Simulation summary

Cd₂SSe in R-3m, #166 was studied in revPBE (remark: doubtful: it includes the strain energy of another functional's geometry), where its enthalpy of formation equals -0.44 eV atom⁻¹.